Computed values

tetragonal rutile SnO₂, (100) surface, 4.8 Å film
functional: DFT-LDA
remark: doubtful: it includes the strain energy of another functional's geometry
surface energy: 1.57 J/m2

ordered Hf₀.₅Zr₀.₅N (space group Pmmn)
functional: PET-OMAD-S (machine-learned potential)
lowest optical phonon at the zone centre (negative if imaginary): 132.0 cm⁻¹

V2TaMoC4 (space group C2/m)
functional: GGA-PBEsol
lattice constant a: 9.943 Å
lattice constant b: 3.011 Å
lattice constant c: 5.254 Å

pyrochlore In₂Ge₂O₇, neutral missing Ge atom (VGe), 44-atom cell
functional: r2SCAN+D3(BJ)
net spin moment of the cell: 4 μB
largest spin moment on one atom: 0.575 μB

SnPtS₄ (space group C2/m), atomically thin sheet, 3 layers
functional: GGA-PBE
electron affinity: 5.17 eV

rutile GeO2 (space group P42/mnm), (100) surface, 4.5 Å film
functional: WC
ionization energy: 8.59 eV

NiCu₄ (space group C2/m), (001) surface, 5.4 Å film
functional: EAM (force field)
surface energy: 2.29 J/m2

BaCr₂As₂ (space group I4/mmm), (101) surface, 3.9 Å film
functional: PET-OMat-S (machine-learned potential)
remark: not the ground state
surface energy: 0.86 J/m2

InGaAl2Sb4 (space group Cm), (010) surface, 4.4 Å film
functional: GGA-PBEsol
electron affinity: 3.81 eV

LiAg2 (space group P-3m1), (0001) surface, 13.6 Å film
functional: PBE+D3
density of states within about 0.2 eV of the Fermi level: 0.290 states/eV per atom

ordered Hf₀.₅Zr₀.₅Si (space group Pmc2₁), (010) surface, 15.7 Å film
functional: GGA-PBEsol
mean distance to the nearest neighbour: 2.560 Å
distance between the film's outermost nuclei: 14.67 Å
shortest distance between two atoms: 2.408 Å

ZrV (space group Pm3̄m)
functional: MACE-MPA-0 (machine-learned potential)
volume: 18.5 Å³/atom

hcp Zn (space group P63/mmc), (0001) surface, 4.9 Å film
functional: MACE-MPA-0 (machine-learned potential)
surface energy: 0.36 J/m2
lab value: surface energy = 0.575 J/m² (hcp, single crystal, (0001) face, cleavage)

Y3InN4 (space group I4/mmm), Ga substituting for In, 1 in 4
functional: GGA-PBEsol
substitution energy: 0.21 eV

Si₅C₃Sn₂ (space group Cm)
functional: r²SCAN
density of states within about 0.4 eV of the Fermi level: 0.173 states/eV per atom

PbSi₅C₆ (space group Pm)
functional: r²SCAN
lattice constant a: 5.527 Å
lattice constant b: 3.178 Å
lattice constant c: 7.824 Å

ZnBi₂Se₄ (space group R3̄m)
functional: PET-OMAD-S+D3(BJ) (machine-learned potential)
energy of formation: -0.39 eV/atom

ordered In₀.₇₅Ga₀.₂₅Sb (space group P4̄3m)
functional: GGA-PBE
bulk modulus: 38 GPa

SiGe2N4 (space group P21/m), neutral Ge vacancy (site 2 of 2), 28-atom cell
functional: GGA-PBEsol
remark: doubtful
largest spin moment on one atom: 0.330 μB

Ba₂HfZrO₆ (space group P4/mmm), Nb replacing Hf (NbHf), 1 in 4
functional: r²SCAN
lattice constant a: 4.180 Å
lattice constant c: 8.373 Å
mean distance from the doped site to its 6 nearest neighbours: 2.050 Å
change in volume per atom: -0.634 %

famatinite-type Cu₃AsSe₄, Zn replacing Cu (ZnCu) (site 1 of 2), 1 in 12
functional: MACE-MPA-0 (machine-learned potential)
substitution energy: -0.73 eV

wurtzite ZnSe, neutral missing Zn atom (VZn), 36-atom cell, Se-rich
functional: PET-OMat-S (machine-learned potential)
defect formation energy: 1.54 eV

Ge₂Sc₂Se₂Te₃ (space group Cm), (010) surface, 8.5 Å film
functional: HSE
electron affinity: 3.51 eV

zincblende AlN
functional: r²SCAN
lattice constant a: 4.367 Å
lab value: a = 4.373 Å (zincblende)

TiSnSe₄ (space group C2/m), atomically thin sheet, 1 layer
functional: rev-vdW-DF2
energy of formation: -0.58 eV/atom

WMoGeSi₃ (space group P4mm)
functional: GGA-PBE
remark: doubtful: it includes the strain energy of another functional's geometry
energy of formation: -0.30 eV/atom

Sb₂Se₂Te (space group R3m), neutral interstitial Sb (Sbᵢ), under +2% of biaxial strain in the (0001) plane, 35-atom cell
functional: PBE+D3(BJ)
largest shift of a host atom: 1.199 Å

IrCo3Si4 (space group R3), neutral Co-on-Ir antisite, 32-atom cell, from the pure elements
functional: SCAN
remark: doubtful: it includes the strain energy of another functional's geometry
defect formation energy: 0.39 eV

Ga5PAs4 (space group R3m), Sn substituting for P, 1 in 4
functional: GGA-PBEsol
remark: doubtful
net spin moment of the cell: 0.485 μB
largest spin moment on one atom: 0.094 μB

CuAu-ordered AlInAs2 (space group P-4m2), Cd substituting for In, under +2.4% of biaxial strain in the (001) plane (on the ordered crystal's own axes), 12.5% Cd
functional: GGA-PBEsol
theoretical widest gap near the Fermi level: 0.569 eV
theoretical gap between filled and empty levels: 0.000 eV

hcp Co (space group P6₃/mmc), Au substitutional (AuCo), 1 in 36
functional: MACE-MPA-0 (machine-learned potential)
substitution energy: 1.04 eV

NbP (space group P6̄m2)
functional: r²SCAN
volume: 16.0 Å³/atom